Calculated properties

crystal & space group & case & method & result \\
\hline
purple plague (AuAl2) & Fm-3m & -1.6% uniaxial strain along [001] & DFT-PBE & minimum optical phonon frequency ω_min at the Γ point (imaginary modes negative) 218.2 cm^-1 \\
MgAl2O4 & Imma, No. 74 & +2.4% biaxial strain in the (010) plane & rigid-ion Morse (force field) & minimum optical phonon frequency ω_min at the Γ point (imaginary modes negative) 201.4 cm^-1 \\
LiFeP & P4/nmm, No. 129 & - & vdW-DF2 & minimum optical phonon frequency ω_min at the Γ point (imaginary modes negative) 206.1 cm^-1 \\
AlH3 & R-3c, No. 167 & - & DFT (r2SCAN) & minimum optical phonon frequency ω_min at the Γ point (imaginary modes negative) 324.1 cm^-1 \\
Ru3Ni & P-6m2, No. 187 & +2% biaxial strain in the (0001) plane & PET-OMat-S (machine-learned potential) & minimum optical phonon frequency ω_min at the Γ point (imaginary modes negative) 129.6 cm^-1 \\
ordered Sc0.5In0.5N & P3m1, No. 156 & - & PET-MAD-S 1.6 (machine-learned potential) & minimum optical phonon frequency ω_min at the Γ point (imaginary modes negative) 128.5 cm^-1 \\
Mg4ZrN4 & P-43m, No. 215 & - & DFT-PBE & minimum optical phonon frequency ω_min at the Γ point (imaginary modes negative) 205.1 cm^-1; mean electronic dielectric constant ε∞ 5.841 \\
ZnTeO4 & F-43m, No. 216 & - & PET-OMAD-S (machine-learned potential) & minimum optical phonon frequency ω_min at the Γ point (imaginary modes negative) -126.5 cm^-1 \\
ordered NaIn0.5Al0.5 & F-43m, No. 216 & - & SevenNet-l3i5 (machine-learned potential) & minimum optical phonon frequency ω_min at the Γ point (imaginary modes negative) 118.8 cm^-1 \\
InAlP2 & R3m & at 8 GPa & DFT-PBEsol & minimum optical phonon frequency ω_min at the Γ point (imaginary modes negative) 56.99 cm^-1 \\
ordered AlP0.25As0.75 & Pm, No. 6 & - & GFN1-xTB (tight binding) & minimum optical phonon frequency ω_min at the Γ point (imaginary modes negative) 46.54 cm^-1 \\
ordered Ga0.75Al0.25As & P3m1, No. 156 & +1.5% uniaxial strain along [0001], other dimensions held & DFT-PBEsol & minimum optical phonon frequency ω_min at the Γ point (imaginary modes negative) 47.92 cm^-1 \\